Calculated properties

We ran HSE06 with spin–orbit coupling on the AlGaN (Al content 31.25%)/gallium nitride heterojunction (substrate: GaN(10−10)) (remark: this method failed a lab check: barrier for holes) and found that its valence band discontinuity ΔEv (positive if higher in Al0.3125Ga0.6875N) is -0.173 eV. We ran a dielectric-dependent hybrid with spin–orbit coupling on the β-Al0.25In0.5Ga1.25O3/β-(Al0.125Ga0.875)2O3 heterojunction (substrate: β-In0.25Ga1.75O3(010)) (remark: this method failed a lab check: barrier for holes) and found that its valence band discontinuity ΔEv (positive if higher in β-Al0.25In0.5Ga1.25O3) is 0.0575 eV. When K0.5Ag0.5SbO3/KNbO3 on AgNbO3(001) is calculated with a dielectric-dependent hybrid with spin–orbit coupling, the valence band discontinuity ΔEv (positive if higher in K0.5Ag0.5SbO3) is 0.437 eV, the calculated band gap of K0.5Ag0.5SbO3 is 1.14 eV and the calculated band gap of KNbO3 is 2.96 eV. When LaScO3/BaTiO3 on CaSnO3(001) is calculated with a dielectric-dependent hybrid with spin–orbit coupling, the valence band discontinuity ΔEv (positive if higher in LaScO3) is -0.204 eV, the calculated band gap of LaScO3 is 6.21 eV and the calculated band gap of BaTiO3 is 3.20 eV. When Sr0.5Ca0.5TiO3/CaTiO3 on AgNbO3(001) is calculated with a dielectric-dependent hybrid with spin–orbit coupling, the valence band discontinuity ΔEv (positive if higher in Sr0.5Ca0.5TiO3) is 0.136 eV, the calculated band gap of Sr0.5Ca0.5TiO3 is 3.63 eV and the calculated band gap of CaTiO3 is 3.79 eV. We ran a dielectric-dependent hybrid with spin–orbit coupling on the strontium stannate/potassium niobate heterojunction (substrate: KNbO3(001)) and found that its valence band discontinuity ΔEv (positive if higher in SrSnO3) is -0.662 eV, its calculated band gap of SrSnO3 is 4.49 eV and its calculated band gap of KNbO3 is 2.89 eV. We ran HSE06 with spin–orbit coupling on the germanium/HgMgS (Hg content 37.5%) heterojunction (substrate: Ge(110)) and found that its valence band discontinuity ΔEv (positive if higher in Ge) is 1.93 eV, its calculated band gap of Ge is 0.716 eV and its calculated band gap of Hg0.375Mg0.625S is 2.36 eV. We ran HSE06 with spin–orbit coupling on ZnSe/Ge on ZnSe(110) and found that its valence band discontinuity ΔEv (positive if higher in ZnSe) is -1.56 eV, its calculated band gap of ZnSe is 2.32 eV and its calculated band gap of Ge is 0.713 eV. In experiments on the interface of Ge with ZnSe, the valence band offset is 1.52 eV (Ge's edge is the higher). We ran HSE06 with spin–orbit coupling on the cadmium sulfide/InAsP (P content 37.5%) heterojunction (substrate: InAs0.5625P0.4375(110)) and found that its valence band discontinuity ΔEv (positive if higher in CdS) is -1.16 eV, its calculated band gap of CdS is 1.92 eV and its calculated band gap of InAs0.625P0.375 is 0.682 eV. When Ge0.96875Sn0.03125/GaAs on GaAs(110) is calculated with HSE06 with spin–orbit coupling, the valence band discontinuity ΔEv (positive if higher in Ge0.96875Sn0.03125) is 0.652 eV, the calculated band gap of Ge0.96875Sn0.03125 is 0.579 eV and the calculated band gap of GaAs is 1.30 eV. When Al0.9375Ga0.0625N/In0.1875Al0.625Ga0.1875N on GaN(0001) is calculated with HSE06 with spin–orbit coupling (remark: this method failed a lab check: barrier for holes), the valence band discontinuity ΔEv (positive if higher in Al0.9375Ga0.0625N) is -0.187 eV. When the lead metastannate/potassium niobate heterojunction (substrate: Y0.5Bi0.5ScO3(001)) is calculated with a dielectric-dependent hybrid with spin–orbit coupling, the valence band discontinuity ΔEv (positive if higher in PbSnO3) is 0.397 eV, the calculated band gap of PbSnO3 is 3.19 eV and the calculated band gap of KNbO3 is 2.91 eV. When ZnO/Mg0.25Zn0.75O on GaN(0001) is calculated with HSE06 with spin–orbit coupling (remark: this method failed a lab check: barrier for holes), the valence band discontinuity ΔEv (positive if higher in ZnO) is 0.225 eV. We ran a dielectric-dependent hybrid with spin–orbit coupling on β-Al0.25In0.25Ga1.5O3/β-Al0.75In0.5Ga0.75O3 on β-Ga2O3(−201) (remark: this method failed a lab check: barrier for holes) and found that its valence band discontinuity ΔEv (positive if higher in β-Al0.25In0.25Ga1.5O3) is -0.164 eV. When the AlGaN (Al content 37.5%)/aluminum nitride heterojunction (substrate: GaN(0001)) is calculated with HSE06 with spin–orbit coupling (remark: this method failed a lab check: barrier for holes), the valence band discontinuity ΔEv (positive if higher in Al0.375Ga0.625N) is 0.259 eV. When PbSnO3/Sr0.5Pb0.5SnO3 on Ba0.5Ca0.5HfO3(001) is calculated with a dielectric-dependent hybrid with spin–orbit coupling, the valence band discontinuity ΔEv (positive if higher in PbSnO3) is 0.138 eV, the calculated band gap of PbSnO3 is 3.02 eV and the calculated band gap of Sr0.5Pb0.5SnO3 is 3.24 eV.